First-principles data

trigonal PbYInBr<sub>6</sub> (space group P-31c) / r²SCAN+rVV10 / shortest Y–Br distance: 2.80 Å / shortest Pb–Br distance: 3.02 Å / shortest In–Br distance: 3.24 Å